Calculated properties

1. YMnRuGe2 (I-4m2): r²SCAN log-log slope of magnetic moment versus volume 0.86, hydrostatic bulk modulus 126 GPa
2. orthorhombic Co5Ge3 (Cmmm, #65): r²SCAN log-log slope of magnetic moment versus volume 2.24, hydrostatic bulk modulus 179 GPa